First-principles data

Task: estimate the r2SCAN+rVV10 result for the etch step SF6(g) → 2 F (each on 1 Ta) + SF4 (on 1 Ta), where the SF4 is held only through its F, with no bond from its S to the surface (SF6 breaking its S-F bond) on adsorbate-free TaC(100) (1.29 nm² cell).
Answer: ZPE correction to the reaction energy (separated reactants → product) -0.11 eV

Task: estimate the r2SCAN+rVV10 result for a silicon dangling bond with C_2O back-bonds near the interface of a SiO2 layer on 3C-SiC(001) (0.8 Å into the 3C-SiC from interface 1, total charge 0, reaction: Si• + H2 → Si-H + H) (remark: one path at one site in one model; the reactants have a lower arrangement; the same calculation in HSE06 missed its lab check).
Answer: initial-state energy on the reaction path, measured from the bare neutral dangling bond and isolated H2 0.68 eV

Q: What does DD-r2SCAN give for C_Si in β-trisilicon tetranitride (net spin 1 μB at charge -1 and 0 μB at charge -2) (remark: one charge is never the lowest (negative U))?
A: The (2-/-) level relative to the valence band maximum is 4.89 eV and the (2-/-) level's depth below the conduction band minimum is 2.06 eV.

Q: What does PW6B95-D3(BJ)//ωB97X-D3(BJ) give for the HfH4···SiH3F product complex formed by gas-phase ligand exchange between HfH3F and SiH4 (singlet) (remark: not checked against measurements)?
A: The enthalpy relative to the separated reactants at 298 K is 63.3 kJ mol⁻¹.

Q: What does RPBE on r2SCAN geometries give for Ni_Al in platinum dialuminide in #225 (rich limits set by the pure elements or spontaneous vacancies, ignoring other compounds) (remark: not checked against measurements)?
A: The solution energy of Ni under Pt-rich conditions, relative to bulk Ni is -0.04 eV and the solution energy of Ni under Al-rich conditions, relative to bulk Ni is 1.28 eV.

Q: What does LAK on r2SCAN geometries give for a Ga atom (bonded to 4 O; to 5 O without the defect; 2.67 Å from the defect) at interstitial H (charge +1; as a hydroxyl; nearest metals Ga at 2.3 Å, Ga at 2.4 Å, Ga at 2.7 Å, Ga at 2.7 Å and Ga at 3.0 Å) in Ga2O3 with an amorphous structure (remark: such values missed their lab check; a learned potential made the glass)?
A: The nuclear quadrupole coupling constant C_Q of ⁷¹Ga is 23.1 MHz.

Task: estimate the HSE06 result for Ti_Sn in tetragonal rutile tin(IV) oxide (net spin 1 μB at charge +1 and 0 μB at charge 0) (remark: such barriers missed their lab check, and real ones can be far lower).
Answer: classical barrier for electron capture at charge state +1 (configuration-coordinate diagram) 0.36 eV

Task: estimate the rev-vdW-DF2 with HSE06 band edges result for Er on Al's site in luzonite Ga3AlAs4 in P-43m (an ordered alloy, with the pure elements as reservoirs) (remark: the guest's 4f shell is frozen; not checked against measurements).
Answer: defect formation enthalpy with the Fermi energy at midgap 0.35 eV and ground-state defect charge for E_F − E_V = E_g/2 0.00 e

Task: estimate the r2SCAN result for an O vacancy with added S near the interface of amorphous SiO2 on amorphous InGaZnO4 (5.6 Å into the amorphous SiO2 from interface 1) (remark: one site in one model; includes a wider rearrangement of the stack; the same calculation in HSE06 missed its lab check).
Answer: ε(+2/+1) − E_VBM, a-InGaZnO4 0.11 eV

Q: What does PBEsol give for the band of the torsion of CH3 bonded to N (mixed with the Hf-N stretch of N bonded to two C and Hf; one mode per cell) at the reacting site after the step N-H* + Hf(NEtMe)4 → N-Hf(NEtMe)3* + HNEtMe on α-cristobalite SiO2(101) with 4.9 NH2 per nm² (1.6 nm² cell) (remark: not checked against measurements; one of several forms of this termination; the product may have lower forms; rough, from few k-points)?
A: The per-cell infrared absorption intensity summed over x and y in the surface plane is 12 km/mol.

Task: estimate the rev-vdW-DF2 result for the reaction HCOOH* → CHOH* + O* on Ir(111) precovered with 1.9 acac per nm² (1.61 nm² cell, acac: acetylacetonate) (remark: this method missed its lab check on clean surfaces' barriers).
Answer: activation barrier relative to the adsorbed reactant 0.91 eV and E_TS − E(separately adsorbed products) 0.80 eV

Task: estimate the ωB97M-V/SMD//B3LYP-D4 result for acid hydrolysis of the Si-O bond in the Si(C2H5)(CH3)2-OSiH3 cluster model of a silylated oxide or low-k film by H3O⁺ in aqueous solution (3 further explicit waters, etchant at 1 mol/L, direct path with no adduct) (remark: this method missed its lab check; probably too high, as the hydronium must stay beside the bond).
Answer: largest free energy barrier at 25 °C measured from the reactants or any preceding minimum 97.6 kJ mol⁻¹, per-bond log10 TST rate (rate in s⁻¹) for 1 M etchant at T = 25 °C -4.3 and common logarithm of the per-bond second-order rate constant k_2 in L mol⁻¹ s⁻¹ (Eyring theory, 25 °C, infinite dilution) -4.3